r2SCAN molecular dynamics gives the recoil ejection of CuI from the surface of initially clean Cu(111) with 6.1 I atoms added per nm² (outward-normal kick to the whole CuI group incl. shared ligands, 9 Cu-Cu and 2 I-Cu bonds to the surface, Cu 2.22 Å below the highest atom, 0.66 nm² cell, 0 K, single trajectory at 5.973 eV recoil) a F_restoring on CuI at t = 23.03 fs of 1.46 eV/Å, a F_restoring on CuI at t = 46.46 fs of 1.38 eV/Å, a F_restoring on CuI at t = 66.68 fs of 1.37 eV/Å, a F_restoring on CuI at t = 92.21 fs of 1.30 eV/Å, a F_restoring on CuI at t = 125.94 fs of 0.98 eV/Å and a F_restoring on CuI at t = 153.1 fs of 0.79 eV/Å.